Nb4MoO13 (space group P1), neutral vacancy on the O sublattice (V(O)) / r²SCAN / E_vac (most electronegative element): 2.73 eV / change in net magnetic moment per vacancy: 2 Bohr magnetons
ScTi2N2 (space group Immm), neutral vacancy on the N sublattice (V(N)) / r²SCAN / E_vac (most electronegative element): 4.63 eV / change in net magnetic moment per vacancy: 0.00 Bohr magnetons
HfNbC2 (space group P63/mmc), neutral C vacancy / r²SCAN / E_vac (most electronegative element): 0.35 eV / change in net magnetic moment per vacancy: 0.00 Bohr magnetons
Co3NiSi4 (space group R3), neutral vacancy on the Si sublattice (V(Si)) / r²SCAN / E_vac (most electronegative element): 0.75 eV / change in net magnetic moment per vacancy: 0.00 Bohr magnetons
Mg2Ni3O6 (space group C2/m), neutral vacancy on the O sublattice (V(O)) / r²SCAN / E_vac (most electronegative element): 2.94 eV / change in net magnetic moment per vacancy: 0.00 Bohr magnetons